Simulation summary

| compound | symmetry | theory | remark | highest Γ-point phonon frequency [cm^-1] |
|---|---|---|---|---|
| Cs2ZnGeCl6 | Fm-3m | r²SCAN | without LO-TO splitting | 267 |
| Pb4CdSTe4 | R-3m | HSE06 | without LO-TO splitting | 190 |